DFT results

Calculations on CdSc2O4 in P-42m with r²SCAN (remark: without LO-TO splitting) yield a maximum zone-center phonon frequency (no LO-TO splitting) of 657 cm⁻¹.
Calculations on NaScAs2O7 in C2, No. 5 with PBEsol (remark: without LO-TO splitting) yield a maximum zone-center phonon frequency (no LO-TO splitting) of 888 cm⁻¹.
With PET-MAD-S 1.6 (machine-learned potential), we obtain for ZrNb2 in Cmcm, No. 63 (remark: without LO-TO splitting) a maximum zone-center phonon frequency (no LO-TO splitting) of 204 cm⁻¹.
Calculations on Rb2CrBr4 in I4/mmm, No. 139 with r²SCAN (remark: without LO-TO splitting) yield a maximum zone-center phonon frequency (no LO-TO splitting) of 216 cm⁻¹.
With r²SCAN, we obtain for rocksalt TiC (+0.75% [001] uniaxial strain) (remark: without LO-TO splitting) a maximum zone-center phonon frequency (no LO-TO splitting) of 511 cm⁻¹.
With PBEsol, we obtain for Sc8In in I4/mmm (remark: without LO-TO splitting) a maximum zone-center phonon frequency (no LO-TO splitting) of 211 cm⁻¹.
Calculations on BeCd3S4 in P-43m (-0.5% biaxial strain in the (001) plane) with PBEsol (remark: without LO-TO splitting) yield a maximum zone-center phonon frequency (no LO-TO splitting) of 480 cm⁻¹.
Calculations on Ag2CuIn in P4/mmm, No. 123 with PET-OMAD-S (machine-learned potential) (remark: without LO-TO splitting) yield a maximum zone-center phonon frequency (no LO-TO splitting) of 173 cm⁻¹.
Calculations on kesterite Cu2ZnGeS4 ((100)-plane biaxial strain: +1%) with PET-OMAD-S+D3(BJ) (machine-learned potential) (remark: without LO-TO splitting) yield a maximum zone-center phonon frequency (no LO-TO splitting) of 373 cm⁻¹.
With r²SCAN, we obtain for TiFeNiAl in F-43m, No. 216 ((001)-plane biaxial strain: +3%) (remark: without LO-TO splitting) a maximum zone-center phonon frequency (no LO-TO splitting) of 353 cm⁻¹.
Calculations on stannite Cu2CdSnSe4 in I-42m with r²SCAN (remark: without LO-TO splitting) yield a maximum zone-center phonon frequency (no LO-TO splitting) of 228 cm⁻¹.
Calculations on In3Al2NSb4 in R3m with PET-OMat-S (machine-learned potential) (remark: without LO-TO splitting) yield a maximum zone-center phonon frequency (no LO-TO splitting) of 678 cm⁻¹.